DFT results

crystal	space group	observed	theory	result
InAl$_3$P$_4$	P$\bar{4}$3m, cubic	-	HSE06	electronic permittivity 7.67; refractive index 2.77; birefringence 0.000; reflectance below the gap 0.220; electronic polarisability 28.6 Å³ per formula unit
Pb2OF2	P42/nmc	-	HSE06	electronic permittivity 3.76; refractive index 1.94; birefringence 0.041; reflectance below the gap 0.102; electronic polarisability 11.0 Å³ per formula unit
SrZnAsO	P$\bar{3}$m1, trigonal	-	HSE06	electronic permittivity 6.35; refractive index 2.52; birefringence 0.326; reflectance below the gap 0.186; electronic polarisability 12.0 Å³ per formula unit
C4H6O7Sr	P21	-	HSE06	electronic permittivity 2.40; refractive index 1.55; birefringence 0.027; reflectance below the gap 0.047; electronic polarisability 13.4 Å³ per formula unit
Zn$_2$Si$_2$SbAs$_3$	C2, monoclinic	-	r²SCAN	electronic permittivity 12.1; ionic permittivity 1.49; refractive index 3.47; birefringence 0.113; reflectance below the gap 0.306; electronic polarisability 34.4 Å³ per formula unit
Ti$_3$Ni$_4$Bi$_2$Sb$_2$	I$\bar{4}$2m, tetragonal	-	HSE06	electronic permittivity 20.5; refractive index 4.52; birefringence 0.041; reflectance below the gap 0.407; electronic polarisability 43.1 Å³ per formula unit
Ba$_4$TeSe$_3$	Pmmm, orthorhombic	-	HSE06	electronic permittivity 4.83; refractive index 2.20; birefringence 0.002; reflectance below the gap 0.140; electronic polarisability 40.6 Å³ per formula unit
KNaMnSi$_4$O$_{10}$	P$\bar{1}$, triclinic	refractive index = 1.551 (at 589 nm, middle principal value)	HSE06	electronic permittivity 2.37; refractive index 1.54; birefringence 0.020; reflectance below the gap 0.045; electronic polarisability 17.8 Å³ per formula unit
La$_4$Cu$_4$O$_4$SeS$_3$	P4mm, tetragonal	-	r²SCAN	electronic permittivity 6.77; ionic permittivity 13.8; refractive index 2.60; birefringence 0.204; reflectance below the gap 0.198; electronic polarisability 43.3 Å³ per formula unit
Gd$_2$Ni$_2$O$_5$	P4/mmm, tetragonal	-	HSE06	electronic permittivity 5.55; refractive index 2.36; birefringence 0.104; reflectance below the gap 0.163; electronic polarisability 14.9 Å³ per formula unit
half-Heusler TaRhSn	-	-	HSE06	electronic permittivity 17.0; refractive index 4.13; birefringence 0.000; reflectance below the gap 0.372; electronic polarisability 11.7 Å³ per formula unit
Na5Ho4Si4O16F	I-4	-	HSE06	electronic permittivity 2.87; refractive index 1.70; birefringence 0.012; reflectance below the gap 0.067; electronic polarisability 32.6 Å³ per formula unit